First-principles data

With r2SCAN with a full core hole, we obtain for an O atom (neighbours Zn at 2.01 Å (which has 4 O), Zn at 2.03 Å (4 O), Zn at 2.03 Å (4 O), In at 2.06 Å (5 O)) in amorphous InGaZnO$_{4}$ generated with a cooling rate of 270 K/ps (defect-free, quenched sample 5, 1 eV broadening, energy scale calibrated to ZnO's measured peak) (remark: not checked against measurements; a learned potential made the glass) a peak cross-section of the O K-edge absorption (1st of 4 peaks) of 0.92 Mb, a peak cross-section of the O K-edge absorption (2nd of 4 peaks) of 0.88 Mb, a peak cross-section of the O K-edge absorption (3rd of 4 peaks) of 0.85 Mb and a peak cross-section of the O K-edge absorption (4th of 4 peaks) of 0.39 Mb.